KSn2I6 (C2/m) | r2SCAN+rVV10 | wavelength (dip in reflectance): 520 nm | reflectance (dip in reflectance): 13 %
YAgGa5 (P4/mmm) | r2SCAN | wavelength (dip in reflectance): 400 nm | reflectance (dip in reflectance): 63 %
ScPdCuSn (F-43m) | r2SCAN | wavelength (dip in reflectance): 480 nm | reflectance (dip in reflectance): 35 %
Y5CSe4 (I4/m) | r2SCAN | wavelength (dip in reflectance): 580 nm | reflectance (dip in reflectance): 11 %
SrNi2Pt (R-3m) | r2SCAN | wavelength (dip in reflectance): 540 nm | reflectance (dip in reflectance): 48 %
BaAgSn (P63/mmc) | r2SCAN | wavelength (dip in reflectance): 440 nm | reflectance (dip in reflectance): 13 %
LaScSe2 (R3m) | r2SCAN | wavelength (dip in reflectance): 450 nm | reflectance (dip in reflectance): 14 %
Sc5Cu2Bi (I4/mcm) | r2SCAN | wavelength (dip in reflectance): 440 nm | reflectance (dip in reflectance): 34 %
Mg5Ag4Al4 (I4/m) | r2SCAN | wavelength (dip in reflectance): 610 nm | reflectance (dip in reflectance): 75 %
YRh2Sn (P4/mmm) | r2SCAN | wavelength (dip in reflectance): 400 nm | reflectance (dip in reflectance): 34 %
SrFeGa3 (Pm-3m) | r2SCAN | wavelength (dip in reflectance): 720 nm | reflectance (dip in reflectance): 50 %
NbTe3 (Cmcm) | r2SCAN+rVV10 | wavelength (dip in reflectance): 720 nm | reflectance (dip in reflectance): 42 %
CuTa4Te4Se4 (F-43m) | r2SCAN | wavelength (dip in reflectance): 500 nm | reflectance (dip in reflectance): 23 %
BaScZn4 (P6/mmm) | r2SCAN | wavelength (dip in reflectance): 470 nm | reflectance (dip in reflectance): 42 %
Sr2CaGeN (P4/mmm) | r2SCAN+rVV10 | wavelength (dip in reflectance): 570 nm | reflectance (dip in reflectance): 19 %
SrCa2GeN (P4/mmm) | r2SCAN | wavelength (dip in reflectance): 620 nm | reflectance (dip in reflectance): 13 %
PaPdSi (P3m1) | r2SCAN | wavelength (dip in reflectance): 520 nm | reflectance (dip in reflectance): 46 %
Mg3CuAg2 (P4/mmm) | r2SCAN | wavelength (dip in reflectance): 670 nm | reflectance (dip in reflectance): 67 %
Sr2CuGa3Sn4 (P-4m2) | r2SCAN | wavelength (dip in reflectance): 730 nm | reflectance (dip in reflectance): 56 %
CaSc2Cu3 (P4/mmm) | r2SCAN | wavelength (dip in reflectance): 450 nm | reflectance (dip in reflectance): 33 %
PdCuIn4 (P4/mmm) | r2SCAN | wavelength (dip in reflectance): 600 nm | reflectance (dip in reflectance): 64 %
HfZrAsP (P63mc) | r2SCAN | wavelength (dip in reflectance): 400 nm | reflectance (dip in reflectance): 41 %
CaSnAs (P4/nmm) | r2SCAN+rVV10 | wavelength (dip in reflectance): 740 nm | reflectance (dip in reflectance): 35 %
Mg2PdPt (Fm-3m) | r2SCAN | wavelength (dip in reflectance): 430 nm | reflectance (dip in reflectance): 51 %
SmCuPb (P63/mmc) | r2SCAN | wavelength (dip in reflectance): 450 nm | reflectance (dip in reflectance): 37 %
CaHf4N5 (R-3m) | r2SCAN | wavelength (dip in reflectance): 400 nm | reflectance (dip in reflectance): 7 %
LiCa2Al (Fm-3m) | r2SCAN | wavelength (dip in reflectance): 630 nm | reflectance (dip in reflectance): 39 %
CaSc4Ir5 (P4/mmm) | r2SCAN | wavelength (dip in reflectance): 420 nm | reflectance (dip in reflectance): 25 %
Ba2MgAu3Sn4 (P-4m2) | r2SCAN | wavelength (dip in reflectance): 480 nm | reflectance (dip in reflectance): 45 %
Nb4ZnC2As (P-6m2) | r2SCAN | wavelength (dip in reflectance): 470 nm | reflectance (dip in reflectance): 47 %
Mg3Ta2Al18 (Fd-3m) | r2SCAN | wavelength (dip in reflectance): 520 nm | reflectance (dip in reflectance): 65 %
LaAu4Zn2Al (R-3m) | r2SCAN | wavelength (dip in reflectance): 470 nm | reflectance (dip in reflectance): 62 %